crystal  functional  single-crystal elastic constant C11 [GPa]  single-crystal elastic constant C12 [GPa]  single-crystal elastic constant C13 [GPa]  single-crystal elastic constant C33 [GPa]  single-crystal elastic constant C44 [GPa]  single-crystal elastic constant C14 [GPa]
huntite (CaMg3(CO3)4)  r²SCAN  231  99.2  60.7  137  38.4  23.4